First-principles data

Au3GeSb (100) [P-1], film 8.5 angstroms in thickness by DFT (PBEsol) => mean distance to the nearest neighbour 2.658 Å, distance between the film's outermost nuclei 6.813 Å, shortest distance between two atoms 2.558 Å